First-principles data

compound	symmetry	case	method	result
AgCu4Lu	F-43m	-	linear response in PBEsol	electron-phonon coupling constant 0.28
Pt4AgCdP	P4/mmm	-	DFT (PBEsol)	mean atomic volume 15.7 Å³/atom
Al2RbPTe6	P1	-	the learned potential PET-MAD, at its own relaxed structure and not DFT's	mean atomic volume of the MLFF-optimized structure 35.11 Å³/atom; E_f (MLIP energies, MLIP-relaxed geometries) -0.497 eV/atom; ΔE_MLIP vs. competing phases (all phases MLIP-relaxed) 54 meV/atom
Re2Si	P6_3/mmc	-	DFT (PBEsol)	intrinsic (phonon-limited) resistivity along the easy transport direction at room temperature 26.55 μΩ·cm; ratio of the resistivity along the least conductive direction to that along the most conductive 1.87; electrical resistivity of a square nanowire 8 nm wide at room temperature 31.1 μΩ·cm
KSeO2Cl	P2_1/m	-	HSE06 hybrid DFT	calculated band gap 2.97 eV
SrHI	P4/nmm	gap: HSE06, wavelength: 532, thickness: 500	r²SCAN with independent particles and HSE06's gap, at 532 nm	n at 532 nm (for ħω < direct Eg) 2.04; double refraction at 532 nm (if that is longer than the direct-gap wavelength) 0.011
TiMg2SiO6	R-3	-	r2SCAN meta-GGA	mean atomic volume 9.5 Å³/atom
V7Pt	Im-3m	-	r2SCAN meta-GGA	r2SCAN electron-phonon resistivity at room temperature in the lowest-resistivity direction 23.00 μΩ·cm
HgSr2Na2	I4/mmm	-	r2SCAN meta-GGA	formation energy -0.25 eV/atom
SnSiP	P-3m1	-	optB86b-vdW	ρ_calc 4.27 g/cm^3; energy relative to the most stable decomposition products 63 meV/atom; Fermi-level density of states 0.19 per eV per atom
BiHg3Sr	P1	-	r2SCAN meta-GGA	mean atomic volume 29.8 Å³/atom
Sc4Zr4Pt7Cu	P-43m	-	r2SCAN meta-GGA	formation energy -1.04 eV/atom